Calculated properties

InCrO2 (space group R-3m) by r2SCAN meta-GGA -> formation energy -1.88 eV/atom
GaAuBi2 (space group R3m), pressure: 1.5 GPa by HSE06 hybrid DFT -> lowest optical phonon at the zone centre (negative if imaginary) 24.32 cm⁻¹
In3SbTe2 (space group Immm) by HSE06 hybrid DFT -> density of states within about 0.2 eV of the Fermi level 0.256 states/eV per atom
Na2SiTeO6 (space group R3) by HSE06 hybrid DFT -> theoretical smallest direct gap 5.402 eV
Au2In (space group I4/mmm) by DFT (PBEsol) -> phonon-limited resistivity at 300 K 7.9 μΩ cm
YIrAl4Si2 (space group P4/mmm) by DFT-LDA -> volume 17.1 Å³/atom
HfO2 (space group C2/m) by r2SCAN meta-GGA -> mean distance from the Hf site to its first shell of neighbours 2.069 Å
Ti2CoPb (space group F-43m) by EAM (force field) -> longitudinal speed of sound in a polycrystal 4.194 km/s, transverse speed of sound in a polycrystal 1.323 km/s, elastic Debye temperature 166.6 K
K4NiSb2S8 (space group P-1) by r2SCAN+rVV10 -> formation energy -0.88 eV/atom
ordered In0.5Ga0.5At3 (space group C2) by r2SCAN+D3(BJ) -> mean distance from In to its 6 nearest neighbours 3.019 Å, mean distance from Ga to its 6 nearest neighbours 2.905 Å
AuInSn (space group P4/nmm) by PET-OMAD-S (machine-learned potential) (remark: without LO-TO splitting) -> highest zone-center phonon frequency 157 cm-1
MgBeSn2As4 (space group I-4) by HSE12s (remark: doubtful) -> mean electron effective mass 0.11 m_e
GaAl4P2N3 (space group C2) by DFT (PBEsol) -> Vickers hardness (empirical estimate) 11.17 GPa, longitudinal speed of sound in a polycrystal 8.351 km/s, transverse speed of sound in a polycrystal 4.674 km/s, elastic Debye temperature 645.5 K
ZrAuCu (space group I4mm) by HSE06 hybrid DFT (remark: doubtful: it includes the strain energy of another functional's geometry) -> formation energy -0.37 eV/atom
Zn2Y (space group P6/mmm) by DFT (PBEsol) -> bulk modulus 76 GPa
Al3B2As5 (space group R3m), (10-10) in-plane biaxial strain of -2.4% by r2SCANh -> volume 18.4 Å³/atom
MgGeAs2 (space group Pna21) by PET-MAD-S 1.6 (machine-learned potential) (remark: without LO-TO splitting) -> highest zone-center phonon frequency 296 cm-1
HgCu4 (space group I4/m), -2% axial strain in the [110] direction by optB88-vdW -> density of states within about 0.2 eV of the Fermi level 0.273 states/eV per atom
InGe2Sb (space group I-42d) by DFT-LDA -> theoretical band gap 0.00 eV
MgSnCl6 (space group R-3) by r2SCAN meta-GGA (remark: without LO-TO splitting) -> highest zone-center phonon frequency 312 cm-1
Mo4AuC2As (space group P-6m2) by HSE06 hybrid DFT -> density of states within about 0.2 eV of the Fermi level 0.486 states/eV per atom
KScS2 (space group P-3m1) by PET-OMat-S+D3(BJ) (machine-learned potential) -> shear modulus (Hill average) 31.60 GPa, Young's modulus (Hill average) 79.06 GPa, elastic constant C11 97.93 GPa, elastic constant C12 32.62 GPa, elastic constant C13 25.56 GPa, elastic constant C33 113.2 GPa
Ba2SeS2 (space group C2/m) by r2SCAN meta-GGA (remark: without LO-TO splitting) -> highest zone-center phonon frequency 244 cm-1
ZnPbP2 (space group I-42d), (001) in-plane biaxial strain of +3% by r2SCAN meta-GGA -> volume 24.6 Å³/atom